First-principles data

1. Bi2CaTe4 (space group R-3m): r2SCANh enthalpy of formation -0.73 eV/atom
2. Ca2Ga2HLiN2 (space group I4/mmm): DFT-r2SCAN enthalpy of formation -0.69 eV/atom
3. Ca4CrO12V3 (space group P-1): DFT-r2SCAN enthalpy of formation -2.97 eV/atom
4. BaMo2O7 (space group Pa-3): DFT-r2SCAN enthalpy of formation -2.41 eV/atom
5. Li3O4P (space group Cmcm), nonmagnetic calculation: r2SCAN+rVV10 enthalpy of formation -2.61 eV/atom; vs experiment: Li3O4P (orthorhombic): formation enthalpy = -2092 kJ/mol, or -2.71 eV/atom
6. In3SnO6 (space group Ibca): DFT-r2SCAN enthalpy of formation -1.72 eV/atom
7. Ag2CdS4Si (space group I-42m): DFT-r2SCAN enthalpy of formation -0.56 eV/atom
8. CuO2Rb (space group Cmcm): r2SCAN+U enthalpy of formation -1.12 eV/atom
9. PbTl2 (space group P-3m1): DFT-r2SCAN enthalpy of formation -0.01 eV/atom
10. Sc4Te4Se (space group C2/m): r2SCAN+rVV10 enthalpy of formation -1.51 eV/atom
11. HgMgTe2 (space group R3m): r2SCAN+rVV10 enthalpy of formation -0.58 eV/atom
12. AlHf4S8 (space group F-43m): r2SCAN+rVV10 enthalpy of formation -1.66 eV/atom
13. In2Rb2S3Te (space group C2/c): r2SCAN+rVV10 enthalpy of formation -1.09 eV/atom
14. CaDy3Ni6P6O2 (space group Pmma): DFT-r2SCAN enthalpy of formation -1.43 eV/atom
15. BeSnTe2 (space group P3m1): r2SCAN+rVV10 enthalpy of formation -0.25 eV/atom
16. 3R-AgGaO2: DFT-HSE06 enthalpy of formation -1.28 eV/atom
17. TiMo3N (space group P4/nmm): DFT-r2SCAN enthalpy of formation -0.69 eV/atom
18. kyanite-type Al2GeO5: DFT-r2SCAN enthalpy of formation -2.76 eV/atom
19. Gd3PSe3 (space group Pm-3m): DFT-r2SCAN enthalpy of formation -1.97 eV/atom
20. Li2MgO24Sc4Si8 (space group C2/m): DFT-r2SCAN enthalpy of formation -3.19 eV/atom
21. GeO6Ti2 (space group Pnnm): DFT-r2SCAN enthalpy of formation -2.82 eV/atom
22. LuO3Sc (space group P63cm): DFT-r2SCAN enthalpy of formation -3.81 eV/atom
23. Ag2NiO7V2 (space group C2/c): r2SCAN+U enthalpy of formation -1.63 eV/atom
24. Pb5Te2 (space group R-3m): DFT-r2SCAN enthalpy of formation -0.12 eV/atom